When a shorted capacitor of wurtzite AlN (0001) between Ta(110) electrodes (8 cation planes thick, bcc Ta strained to fit the film, abrupt single-domain model) is calculated with r2SCAN+rVV10 (remark: not checked against measurements), the out-of-plane polarization in the film's middle as a share of the bulk's is 101 %.